crystal  symmetry  case  theory  remark  result
FeNbO$_6$Sr$_2$  P2$_1$/c, monoclinic  -  SCAN+rVV10  not the ground state  largest spin moment on one atom 4.137 μB
Y2S2Se  Immm  (100) surface, 12.0 Å film  HSE06  -  theoretical smallest direct gap 2.332 eV